Relaxed structures from a DFT study of the reaction SiHCl3* → SiHCl2* + Cl* on Si-terminated Mo3Si(110) precovered with 3.7 N(CH3)2 per nm²

They can include metastable forms and reference structures, such as a clean host or a free molecule. Learned potentials proposed many of the starting structures, and made any amorphous part.

A slab (C10H30Mo48N5Si24), relaxed in rev-vdW-DF2 with the first 32 atoms held:
117
Lattice="11.9807 0 0 -3.9936 11.2955 0 0 0 25" pbc="T T F"
Si 5.99 0 6
Si 9.984 1.412 6
Si 1.997 2.824 6
Si 5.99 4.236 6
Si -1.997 5.648 6
Si 1.997 7.06 6
Si 5.99 8.472 6
Si -1.997 9.884 6
Mo 0.499 0.706 6.865
Mo 3.494 0.706 6.865
Mo -0.499 3.53 6.865
Mo 8.486 3.53 6.865
Mo 4.493 6.354 6.865
Mo 7.488 6.354 6.865
Mo 0.499 9.178 6.865
Mo 3.494 9.178 6.865
Mo 7.987 0.706 7.729
Mo 5.99 2.118 7.729
Mo 3.994 3.53 7.729
Mo 1.997 4.942 7.729
Mo 0 6.354 7.729
Mo -1.997 7.766 7.729
Mo 7.987 9.178 7.729
Mo 5.99 10.589 7.729
Mo 1.498 2.118 8.594
Mo 10.483 2.118 8.594
Mo 6.489 4.942 8.594
Mo 9.485 4.942 8.594
Mo 2.496 7.766 8.594
Mo 5.491 7.766 8.594
Mo -1.498 10.589 8.594
Mo 1.498 10.589 8.594
Si 0.003 0.005 9.448
Si 3.982 1.408 9.437
Si -0.013 4.217 9.449
Si 3.998 5.655 9.437
Si 7.987 7.047 9.438
Si 0.004 8.479 9.435
Si 3.997 9.887 9.436
Si 7.99 2.827 9.45
Mo 9.447 0.652 10.332
Mo 6.516 0.777 10.337
Mo 5.429 3.447 10.29
Mo 2.549 3.596 10.344
Mo 1.434 6.263 10.298
Mo -1.452 6.424 10.344
Mo -2.549 9.091 10.289
Mo 6.55 9.226 10.333
Mo 1.992 0.71 11.125
Mo 7.99 4.936 11.123
Mo 4.011 7.786 11.139
Mo 2.008 9.198 11.132
Mo -0.005 2.128 11.178
Mo 9.994 3.527 11.177
Mo 6.006 6.375 11.162
Mo 0.017 10.614 11.159
Mo 3.569 5.064 12.015
Mo -0.413 7.878 12.014
Mo 4.455 10.538 12.017
Mo 7.515 10.636 12.048
Mo 4.413 2.019 12.116
Mo 7.518 2.148 12.06
Mo 0.472 4.905 12.134
Mo 8.417 7.659 12.113
Si 5.941 4.14 12.639
Si -2.073 9.809 12.638
Si 1.958 7.015 12.654
Si 2.008 2.86 12.765
Si -1.973 5.668 12.763
Si 6.01 0.04 12.873
Si 9.937 1.338 12.875
Si 6.018 8.51 12.865
N 3.155 2.373 14.15
N 9.155 6.582 14.146
H 2.557 0.346 14.301
H 7.453 5.327 14.278
H 0.439 9.47 14.385
H 4.162 6.979 14.469
N 10.204 1.736 14.582
H 3.643 4.405 14.568
H -1.061 7.688 14.582
N 5.626 8.477 14.592
N 1.979 10.878 14.581
H 0.031 0.67 14.702
H 8.519 2.992 14.709
C 2.944 1.149 14.94
C 8.066 5.969 14.923
H 7.071 9.943 15.001
H 7.437 0.998 15.094
H 0.178 2.407 15.079
C 3.556 3.436 15.085
H 10.07 3.802 15.054
C -1.959 7.306 15.09
C 1.217 9.767 15.105
C -0.484 1.515 15.186
C 9.505 2.849 15.181
C 4.716 7.549 15.228
H 7.424 6.76 15.337
H 1.851 8.877 15.303
H 3.906 0.826 15.365
H 4.54 3.199 15.526
H -2.5 8.167 15.52
C 6.337 9.322 15.533
C 6.829 0.215 15.566
H 2.232 1.333 15.765
H 8.469 5.367 15.757
H 2.808 3.54 15.893
H -1.636 6.633 15.907
H 5.253 6.826 15.878
H 3.984 8.082 15.864
H 3.528 10.781 16.03
H 0.721 10.044 16.056
H 5.648 9.996 16.076
H 11.395 1.294 16.266
H 9.356 2.682 16.266
H 6.88 8.717 16.289
H 6.23 0.672 16.381
